Calculated properties

Compound; Symmetry; System; Functional; Magnetic ions' share of the states at the poorer edge of the gap by DMFT, taken as 0 if there is no gap or a wide band sets it [%]
Ni3CuN; Pm-3m; double counting: fixed, kelvin: 600; r2SCAN+DMFT at 600 K with a fixed double counting; 0.00
Co₃SeS₅; P2₁, monoclinic; double counting: fixed, kelvin: 600; r2SCAN+DMFT at 600 K with a fixed double counting; 0.00
Co₁₃Mn₈Sb₈; I4̄m2, tetragonal; double counting: fixed, kelvin: 600; r2SCAN+DMFT at 600 K with a fixed double counting; 0.00
Fe2CoPd3; P4/mmm; double counting: fixed, kelvin: 600; r2SCAN+DMFT at 600 K with a fixed double counting; 0.00
CsMnN2; Cmce; double counting: following, kelvin: 600; r2SCAN+DMFT at 600 K; 0.00
Mn2Sb; F-43m; double counting: fixed, kelvin: 600; r2SCAN+DMFT at 600 K with a fixed double counting; 0.00
Ti₄Cu₃NaO₁₂; Im3̄, cubic; double counting: following, kelvin: 600; r2SCAN+DMFT at 600 K; 0.00
L21 GaTiFe₂; -; double counting: fixed, kelvin: 600; r2SCAN+DMFT at 600 K with a fixed double counting; 0.00
Li5V12O30; C2/m; double counting: following, kelvin: 600; r2SCAN+DMFT at 600 K; 0.00
Cu₄BiAg₂O₈; I4/mmm, tetragonal; double counting: following, kelvin: 600; r2SCAN+DMFT at 600 K; 0.00
VPbO₃; P4mm, tetragonal; double counting: following, kelvin: 300; PBEsol+DMFT at 300 K; 79
MoPt₁₅S₁₆; I4̄, tetragonal; double counting: following, kelvin: 600; r2SCAN+DMFT at 600 K; 0.00